Simulation summary

beta-Ga2O3 (#12), hafnium substituting for gallium neighboring hafnium substituting for gallium | hybrid DFT (HSE06) | pairing energy (Fermi level at the host's own trapped hole's level, > 0 is attractive): -0.32 eV | pairing energy (EF = Ev + Eg/2, > 0 is attractive): -0.32 eV | pairing energy (n-type limit, EF = Ec, > 0 is attractive): -0.32 eV | pairing energy (neutral pair from neutral constituents, > 0 is attractive): -0.32 eV
(10-11) Al1 Cu1 La1 Ni1 surface (#160), top layer a half-occupied layer of Al, then Ni | DFT (r2SCAN) | vacuum work function: 3.90 eV
ordered Ba0.75Sr0.25O (#65), barium vacancy defect, site 2a at 0 0 0 | r2SCAN with HSE06 band edges (remark: further charges may be stable) | E(1-/2-) - E_VBM: 0.53 eV | E_CBM - E(1-/2-): 2.87 eV
sellaite (MgF2), sulfur substituting for fluorine | r2SCAN with HSE06 band edges (remark: further charges may be stable) | emission FWHM at room temperature for hole capture in charge state -1: 0.86 eV
Ag1 Cd1 Cu1 Ge1 Se4 (#82), aluminum substituting for germanium | r2SCAN+rVV10 with HSE06 band edges | E(0/1-) - E_VBM: 0.05 eV | E_CBM - E(0/1-): 0.76 eV
(111) L12 TiZn3 surface, top layer TiZn3, then TiZn3 | DFT (r2SCAN) | mean tensile surface stress (τ11 + τ22)/2: 1.1 N/m
ordered ZnTe0.5S0.5 (#8), hydrogen in an interstitial position | hybrid DFT (HSE06) | E(1+/1-) - E_VBM: 1.14 eV | E_CBM - E(1+/1-): 0.96 eV
(10-10) Mg1 Tl1 Y1 surface (#189), top layer Mg, then Mg1 Tl1 Y1 | DFT (r2SCAN) | vacuum work function: 3.41 eV
Ba7Zr(BO3)6 (R-3), Be on B's site | r2SCAN with HSE06 band edges | emission bandwidth at room temperature for electron capture by a center of charge 0: 0.75 eV
Ca5Si2O8(CO3) (P21/c), interstitial Si | r2SCAN with HSE06 band edges (remark: further charges may be stable) | E(4+/2+) - E_VBM: 2.09 eV | E_CBM - E(4+/2+): 4.31 eV | E(2+/0) - E_VBM: 3.67 eV | E_CBM - E(2+/0): 2.73 eV
m-ZrO2, titanium substituting for zirconium neighboring lanthanum substituting for zirconium | DFT (r2SCAN) | relative energy of the most stable configuration found at 4.56 Å separation (q = -1, closest pair set to zero): 0.34 eV
NiSc7Br12 (R-3), (11-20) surface, ending in Br over Br, Br and Sc, from the bulk band edges | r2SCAN+rVV10 | electron affinity: 3.73 eV
(10-10) Au1 Ba2 Cu1 Sb2 surface (#187), top layer Cu (out of CuSb), then Sb (out of AuSb) and 2 Ba and, on the other side, top layer Au (out of AuSb), then Sb (out of CuSb) and 2 Ba | r2SCAN+rVV10 | average surface energy: 0.79 J/m2 | tensile surface stress averaged over both faces and all in-plane directions: -0.3 N/m
Ba2 Ir1 O4 (#139) | DFT (r2SCAN) | total spin magnetization with SOC: 0.46 μB per formula unit
Ag1 F4 Na1 Zn1 (#74), oxygen substituting for fluorine, site 8h at 0 0.05 0.24, in the growth that favours it most | r2SCAN with HSE06 band edges (remark: further charges may be stable) | defect formation energy at the valence band maximum (q = 0): 2.23 eV | defect formation energy at the valence band maximum (q = -1): 4.14 eV
Ba1 O8 Pd1 S2 (#12), lanthanum substituting for barium | hybrid DFT (HSE06) | E(1+/0) - E_VBM: 1.99 eV | E_CBM - E(1+/0): 1.33 eV
LaAlH6 (R-3m), (01-12) surface, ending in H over 2 H, from the bulk band edges | hybrid DFT (HSE06) | ionization potential (IP): 6.49 eV
Ge1 O2, N_i diffusion, rutile, singly positive | RPA+ on HSE06's orbitals (remark: this method missed its lab check) | 3D migration barrier: 0.89 eV
Ge7Si9 (Pm), C on Ge's site, site 1b at 0.38 0.5 1.0, in the growth that favours it most | r2SCAN with HSE06 band edges | defect formation energy at the valence band maximum (q = 0): 2.40 eV
rock-salt MgO, oxygen–magnesium divacancy | hybrid DFT (HSE06) | pairing energy ((v_Mg–v_O)• formed from v_Mg′ + v_O••, > 0 is attractive): 2.00 eV | pairing energy ((v_Mg–v_O)× formed from v_Mg′′ + v_O••, > 0 is attractive): 2.60 eV | pairing energy ((v_Mg–v_O)′ formed from v_Mg′′ + v_O•, > 0 is attractive): 1.35 eV | pairing energy ((v_Mg–v_O)′′ formed from v_Mg′′ + v_O×, > 0 is attractive): 0.12 eV
(001) Au2 Ca1 Ga4 Y1 surface (#38), top layer Au, then 2 Ga and Ca | DFT (r2SCAN) | vacuum work function: 4.26 eV
Cu2Sb-type MnAlGe (P4/nmm), dilute P solute | DFT (r2SCAN) (remark: it replaces Ge; with a chemical potential of 0.0 eV for the replaced atom) | E_sol relative to the pure solute element: -0.41 eV
Ag1 Al1 Se4 Si1 (#82), silicon vacancy defect | hybrid DFT (HSE06) (remark: further charges may be stable) | E(1-/2-) - E_VBM: 1.95 eV | E_CBM - E(1-/2-): 0.99 eV | E(2-/3-) - E_VBM: 2.15 eV | E_CBM - E(2-/3-): 0.79 eV | E(3-/4-) - E_VBM: 2.62 eV | E_CBM - E(3-/4-): 0.32 eV
ZrGe2O6 (C2/c), (100) surface, ending in O over Ge, O and O, from the bulk band edges | DFT (r2SCAN) | electron affinity: 3.76 eV
Cl6 Cs2 Li1 Sc1 (#166), native lithium interstitial | r2SCAN+rVV10 with HSE06 band edges (remark: further charges may be stable) | number of unpaired electrons in the +1 charge state: 0.00 | number of unpaired electrons in the 0 charge state: 1
PN2H (P212121), (100) surface, ending in H (out of NH) over N, N (out of NH) and P, from the bulk band edges | DFT (r2SCAN) | ionization potential (IP): 4.88 eV
(010) Al1 Ca3 Zn3 surface (#63), top layer 2 Ca, then Zn | DFT (r2SCAN) | Ca surface-atom displacement along the outward normal, referenced to the slab center: -0.24 Å
hexagonal La2O3 (P-3m1), Si on La's site next to a vacancy of La | hybrid DFT (HSE06) (remark: the host may rearrange around Si_La–v_La(-4); Si_La–v_La(-4) may not be converged; Si_La–v_La can rearrange into a lower defect; shallow levels aren't counted) | lowest stable net charge: -4 e
(331) Cl6 Cs2 Ta1 surface (#225), top layer 2 Cl, then CsCl | r2SCAN+rVV10 | local moment on the tantalum atoms nearest the surface: 0.53 μB
SrPd5Ga2 (Immm), neutral Sr vacancy, Sr-rich | DFT (r2SCAN) | unrelaxed formation energy E_f: 3.68 eV | ΔM_tot: 0.0 μB
SiC, N migration by the interstitial mechanism, 3C, charge 0, unpaired electrons: 1 | RPA+ on HSE06's orbitals (remark: HSE06's own value at that k-point differs by 0.56 eV from that with the cell's usual sampling, so the defect's levels disperse or its state differs; The program warned of lost_moment; this method missed its lab check) | 3D migration barrier: 2.06 eV
Ge1 Sc2 Se4 (#227), scandium-on-germanium antisite defect, in the growth that favours it most | r2SCAN+rVV10 with HSE06 band edges | defect formation energy at mid-gap: 0.93 eV